DFT results

PBE0-D3(BJ)//ωB97X-D3(BJ) run on gaseous BO2, name: boron dioxide (remark: this method's mean absolute error is over its lab check's limit) finished: adiabatic electron affinity = 4.17 eV
r2SCAN-D4//ωB97X-D3(BJ) run on gaseous Ti(NH2)2(NMe2), name: diamido(dimethylamido)titanium (remark: not checked against measurements; a ground state's spin is unsure; the ion is at best metastable) finished: adiabatic electron affinity = -0.11 eV, anion vertical electron detachment energy (VEDE) = 0.25 eV
B2GP-PLYP-D3(BJ)//ωB97X-D3(BJ) run on gaseous W(OMe)3, name: trimethoxotungsten (remark: not checked against measurements; spin-contaminated) finished: adiabatic electron affinity = 0.18 eV, anion vertical electron detachment energy (VEDE) = 0.59 eV
ωB97M-V//ωB97X-D3(BJ) run on gaseous SiCpF, name: (cyclopentadienyl)fluorosilicon (remark: not checked against measurements; the ion is at best metastable) finished: AEA (anion rearranges) = -0.02 eV, vertical detachment energy of the rearranged negative ion = 0.77 eV
ωB97M-V//ωB97X-D3(BJ) run on gaseous CH3PO2OH (remark: not checked against measurements) finished: adiabatic electron affinity = 3.96 eV
ωB97M-V//ωB97X-D3(BJ) run on gaseous MoOCl2(SMe2), name: dichloro(dimethyl sulfide)oxomolybdenum (remark: not checked against measurements; a ground state's spin is unsure) finished: adiabatic electron affinity = 1.61 eV
r2SCAN-D4//ωB97X-D3(BJ) run on gaseous SiF2ClI, name: chlorodifluoroiodosilane (remark: not checked against measurements) finished: adiabatic electron affinity = 1.15 eV, anion vertical electron detachment energy (VEDE) = 2.79 eV
ωB97M-V//ωB97X-D3(BJ) run on gaseous GaF2(thf), name: difluoro(tetrahydrofuran)gallium (remark: not checked against measurements) finished: adiabatic electron affinity (anion is a weakly bound complex of fragments) = 2.40 eV
ωB97M-V//ωB97X-D3(BJ) run on gaseous Fe(CO)3(NH3), name: amminetricarbonyliron (remark: not checked against measurements; spin-contaminated) finished: adiabatic electron affinity = 0.44 eV, anion vertical electron detachment energy (VEDE) = 1.01 eV
ωB97M-V//ωB97X-D3(BJ) run on gaseous C4H3N2 (SMILES [c]1cnccn1) (remark: not checked against measurements) finished: adiabatic electron affinity = 1.26 eV
r2SCAN-D4//ωB97X-D3(BJ) run on gaseous CH2C≡CH, name: propargyl radical (remark: this method's mean absolute error is over its lab check's limit) finished: adiabatic electron affinity = 0.80 eV
r2SCAN-D4//ωB97X-D3(BJ) run on gaseous S(OH)2, name: dihydroxosulfur (remark: not checked against measurements; the ion is at best metastable) finished: adiabatic electron affinity = 0.28 eV, anion vertical electron detachment energy (VEDE) = 2.31 eV